First-principles data

diamond cubic elemental silicon, (110) facet, H-terminated 9.7 Å slab | HSE06 | conduction band minimum below the vacuum level: 3.38 eV
Cs2BrCl (P4/mmm) | revPBE | m$_e$*: 0.33 m₀
Ti2AgCu (P4mm), (110) surface, 8.9 Å film | PBEsol | work function φ: 4.42 eV
monoclinic HfO2 (P21/c), N substituting for O (4-fold site), 6.25% N | optB88-vdW | net spin magnetic moment per cell: 1 μB | highest spin magnetic moment among all atomic sites: 0.555 μB
ScInGaN3 (P3m1), Al substituting for Ga, 1 in 4 | PBEsol | substitution energy: -1.97 eV
1T-titanium(IV) selenide, ultrathin sheet, 1 layer thick | PBE+D2 | energy of cleavage: 0.32 J/m^2
Ag2CuSn (Pmn21) | MACE-MPA-0 (machine-learned potential) (remark: without LO-TO splitting) | maximum zone-center phonon frequency (no LO-TO splitting): 150 cm⁻¹
barium antimonide (BaSb$_2$) (C2/m, No. 12) | PBE | formation energy per atom: -0.66 eV atom⁻¹